First-principles data

We ran HSE06 on the CsLaTe₂(11-20) surface [R3m, rhombohedral] (t_film = 4.7 Å) and found that its theoretical energy band gap is 3.05 eV.
We ran r2SCAN on Al₄TeS₃ [Pm-3m, cubic] and found that its cell volume per atom is 19.4 Å^3/atom.
We ran PBEsol on V_Cu× (site 2 of 2) in CaMg₆Cu₆ [C2/m, monoclinic] (26-atom cell, μi = μi(pure element)) and found that its defect formation energy is 1.18 eV.
When W substituting for Pt in PtCu3 [Pm-3m] (1 in 8) is calculated with AM05 (remark: doubtful: it includes the strain energy of another functional's geometry), the substitution energy is 2.53 eV.
We ran HSE06 on Cu_Au× (site 1 of 7) in Au₁₃Cu₃ [Amm2, orthorhombic] (32-atom supercell) and found that its N(E) within ~0.4 eV of EF is 0.212 states/eV per atom.
We ran PBEsol on the Fe₃PdNi₆(001) surface [P2₁/m, monoclinic] (t_film = 8.2 Å) and found that its work function Φ is 4.61 eV.
When the (11-20) surface of Ca2Cu2AsSb [P-6m2] (8.6 Å film) is calculated with r2SCAN, the average nearest-neighbor distance ⟨dNN⟩ is 2.587 Å, the slab thickness between the outermost nuclei is 7.087 Å and the shortest interatomic distance d_min is 2.347 Å.
When the Pd₃Bi(100) surface [Pmma, orthorhombic] (t_film = 11.7 Å) is calculated with MACE-MPA-0 (machine-learned potential), the γ_surf is 0.90 J m⁻².
We ran MS-PBEl on Sr3CoRh2Ir3Ge6 [F222] (remark: doubtful: it includes the strain energy of another functional's geometry) and found that its formation energy per atom is -0.67 eV atom⁻¹.
When Ti3MoRh2 [P4/mmm] is calculated with HSE06 (remark: doubtful: it includes the strain energy of another functional's geometry), the formation energy per atom is -0.74 eV atom⁻¹.
We ran HISS on the Rb₂CaZn₂Se₄(010) surface [C2/m, monoclinic] (t_film = 8.2 Å) and found that its theoretical lowest direct bandgap is 2.349 eV.
We ran r2SCAN on V_Al× (site 1 of 5) in GaAl₅N₄P₂ [P3m1, trigonal] (36-atom supercell) (remark: doubtful: the moment doesn't fit the electron count, so bands are partly filled on this k-mesh) and found that its total spin magnetic moment of the cell is 1.24 μ_B and its largest on-site spin moment is 0.268 μ_B.
We ran r2SCAN on the (100) surface of YCoSi [P4/nmm] (3.9 Å film) and found that its average nearest-neighbor distance ⟨dNN⟩ is 2.341 Å, its slab thickness between the outermost nuclei is 1.996 Å and its shortest interatomic distance d_min is 2.232 Å.
We ran PBEsol on ZnCdSn₂O₆ [R3, rhombohedral] and found that its electron effective mass is 0.16 m_0.
When a neutral S-on-Cu antisite in CsCuS [Cmcm] (36-atom cell) is calculated with r2SCAN+D4 (remark: doubtful), the total spin magnetic moment of the cell is 0.267 μ_B and the largest on-site spin moment is 0.024 μ_B.
We ran BEEF-vdW on In substituting for Ti (site 1 of 2) in NbTi2Si3C6 [P3m1] (1 in 6) and found that its N(E) within ~0.4 eV of EF is 0.197 states/eV per atom.
When Ti₂As [P31m, trigonal] is calculated with TM, the N(E) within ~0.4 eV of EF is 0.967 states/eV per atom.
We ran PBEsol on Rh_Te in β-tellurium trioxide (substituted fraction x = 1/8) and found that its substitution energy is 2.88 eV.
We ran PBEsol on Fr3As [P63/mmc] and found that its N(E) within ~0.2 eV of EF is 0.581 states/eV per atom, its elastic tensor component C11 is 11.81 GPa, its elastic tensor component C12 is 13.71 GPa, its elastic tensor component C13 is 5.13 GPa, its elastic tensor component C33 is 26.56 GPa and its elastic tensor component C44 is 3.69 GPa.
When Ca_Al× in CaZn₂Al₂ [I4/mmm, tetragonal] (25-atom cell, μi = μi(pure element)) is calculated with PBEsol, the defect formation energy is 1.49 eV.
We ran PBEsol+SOC on TaMo2ReSe8 [Pmm2] and found that its N(E) within ~0.4 eV of EF is 0.422 states/eV per atom.
When the Zr₃Fe₂Ir(110) surface [P4/mmm, tetragonal] (t_film = 6.8 Å) is calculated with PET-OMat-S (machine-learned potential), the γ_surf is 1.71 J m⁻².
We ran HSE06 on the Na₃VBr₆(100) surface [C2, monoclinic] (t_film = 10.1 Å) (remark: doubtful: the cells may differ in a second way, such as a distortion that only some of them made, so their differences needn't come from the stated change) and found that its theoretical energy band gap is 1.90 eV.
We ran MACE-MPA-0 (machine-learned potential) on PtPd₂Ni₄ [R3m, rhombohedral] and found that its Voigt–Reuss–Hill shear modulus is 81.21 GPa, its Young's modulus E in the Hill approximation is 214.1 GPa, its elastic tensor component C11 is 320.7 GPa, its elastic tensor component C12 is 144.3 GPa, its elastic tensor component C13 is 125.2 GPa and its elastic tensor component C33 is 335.0 GPa.